First-principles data

- CsIr2P2 (#139): the Boltzmann equation for a metal (on r2SCAN's electron-phonon coupling, with PBEsol's spin-orbit correction) electron λ_mfp (300 K, r2SCAN, any SOC correction applied) 13.1 nm, ρph(300 K) from r2SCAN with any SOC correction 22.73 μΩ·cm, 300 K resistivity of 8-nm-wide square nanowires from r2SCAN, corrected for spin-orbit interaction where applicable 36.9 μΩ·cm, τ_Drude(300 K) 19.3 fs, maximum-to-minimum directional resistivity ratio from r2SCAN with any spin-orbit coupling correction 9.46, phonon-limited resistivity at 300 K along the most conductive direction (r2SCAN, with any spin-orbit correction) 15.96 μΩ·cm
- Bi2LiRh (#164): the Boltzmann equation for a metal (on r2SCAN's electron-phonon coupling, with PBEsol's spin-orbit correction) electron λ_mfp (300 K, r2SCAN, any SOC correction applied) 5.2 nm, ρph(300 K) from r2SCAN with any SOC correction 30.61 μΩ·cm, 300 K resistivity of 8-nm-wide square nanowires from r2SCAN, corrected for spin-orbit interaction where applicable 38.0 μΩ·cm, τ_Drude(300 K) 6.7 fs, maximum-to-minimum directional resistivity ratio from r2SCAN with any spin-orbit coupling correction 2.25, phonon-limited resistivity at 300 K along the most conductive direction (r2SCAN, with any spin-orbit correction) 24.94 μΩ·cm
- GeS4Sc5 (#87): phonons alone in r2SCAN, at 300 K electron λ_mfp (300 K, r2SCAN, any SOC correction applied) 5.7 nm, phonon-limited electrical resistivity at 300 K 24.47 μΩ·cm
- PtAg8 (I4/mmm): the Boltzmann equation for a metal (on r2SCAN's electron-phonon coupling, with PBEsol's spin-orbit correction) electron λ_mfp (300 K, r2SCAN, any SOC correction applied) 39.1 nm, ρph(300 K) from r2SCAN with any SOC correction 3.44 μΩ·cm, 300 K resistivity of 8-nm-wide square nanowires from r2SCAN, corrected for spin-orbit interaction where applicable 13.1 μΩ·cm, Drude relaxation time at 300 K (r2SCAN, with any spin-orbit correction) 34.6 fs, maximum-to-minimum directional resistivity ratio from r2SCAN with any spin-orbit coupling correction 1.28, phonon-limited resistivity at 300 K along the most conductive direction (r2SCAN, with any spin-orbit correction) 3.19 μΩ·cm
- RbGa7 (R-3m): phonons alone in r2SCAN, at 300 K electron λ_mfp (300 K, r2SCAN, any SOC correction applied) 10.0 nm, ρph(300 K) from r2SCAN with any SOC correction 112.49 μΩ·cm
- CoGe2Th (#63): the Boltzmann equation for a metal (on r2SCAN's electron-phonon coupling, with PBEsol's spin-orbit correction) electron λ_mfp (300 K, r2SCAN, any SOC correction applied) 5.8 nm, phonon-limited electrical resistivity at 300 K 30.67 μΩ·cm, 300 K resistivity of 8-nm-wide square nanowires from r2SCAN, corrected for spin-orbit interaction where applicable 33.8 μΩ·cm, Drude relaxation time at 300 K (r2SCAN, with any spin-orbit correction) 10.7 fs, maximum-to-minimum directional resistivity ratio from r2SCAN with any spin-orbit coupling correction 3.60, phonon-limited resistivity at 300 K along the most conductive direction (r2SCAN, with any spin-orbit correction) 20.90 μΩ·cm
- La2SbO (P4/nmm): the Boltzmann equation for a metal (on r2SCAN's electron-phonon coupling, with PBEsol's spin-orbit correction) electron λ_mfp (300 K, r2SCAN, any SOC correction applied) 5.2 nm, phonon-limited electrical resistivity at 300 K 46.86 μΩ·cm, 300 K resistivity of 8-nm-wide square nanowires from r2SCAN, corrected for spin-orbit interaction where applicable 44.3 μΩ·cm, Drude relaxation time at 300 K (r2SCAN, with any spin-orbit correction) 10.1 fs, maximum-to-minimum directional resistivity ratio from r2SCAN with any spin-orbit coupling correction 7.97, phonon-limited resistivity at 300 K along the most conductive direction (r2SCAN, with any spin-orbit correction) 33.20 μΩ·cm
- C3Ta4 (#160): the Boltzmann equation for a metal (on r2SCAN's electron-phonon coupling, with PBEsol's spin-orbit correction) electron λ_mfp (300 K, r2SCAN, any SOC correction applied) 8.1 nm, phonon-limited electrical resistivity at 300 K 64.16 μΩ·cm, 300 K resistivity of 8-nm-wide square nanowires from r2SCAN, corrected for spin-orbit interaction where applicable 104.4 μΩ·cm, Drude relaxation time at 300 K (r2SCAN, with any spin-orbit correction) 22.6 fs, maximum-to-minimum directional resistivity ratio from r2SCAN with any spin-orbit coupling correction 1.43, phonon-limited resistivity at 300 K along the most conductive direction (r2SCAN, with any spin-orbit correction) 57.68 μΩ·cm [measured: TaC0.75 (alloy, γ, Fm-3m): resistivity 110.8 μΩ cm]
- Nb3As (Pm-3n): phonons alone in r2SCAN, at 300 K electron λ_mfp (300 K, r2SCAN, any SOC correction applied) 4.8 nm, phonon-limited electrical resistivity at 300 K 68.57 μΩ·cm
- CN3Sc8 (#166): phonons alone in r2SCAN, at 300 K electron λ_mfp (300 K, r2SCAN, any SOC correction applied) 6.2 nm, phonon-limited electrical resistivity at 300 K 26.44 μΩ·cm
- AlHf3N (#63): the Boltzmann equation for a metal (on r2SCAN's electron-phonon coupling, with PBEsol's spin-orbit correction) electron λ_mfp (300 K, r2SCAN, any SOC correction applied) 5.1 nm, phonon-limited electrical resistivity at 300 K 31.60 μΩ·cm, 300 K resistivity of 8-nm-wide square nanowires from r2SCAN, corrected for spin-orbit interaction where applicable 20.0 μΩ·cm, Drude relaxation time at 300 K (r2SCAN, with any spin-orbit correction) 10.6 fs, maximum-to-minimum directional resistivity ratio from r2SCAN with any spin-orbit coupling correction 8.94, phonon-limited resistivity at 300 K along the most conductive direction (r2SCAN, with any spin-orbit correction) 15.20 μΩ·cm
- Ca2SrZn2 (#65): phonons alone in r2SCAN, at 300 K electron λ_mfp (300 K, r2SCAN, any SOC correction applied) 8.2 nm, ρph(300 K) from r2SCAN with any SOC correction 20.49 μΩ·cm